Computed values

## TiHf5O12 (space group P1)
DFT-r2SCAN results
volume: 12.4 Å³/atom

## SrCaU2O8 (space group R-3m)
DFT-r2SCAN results
volume: 13.2 Å³/atom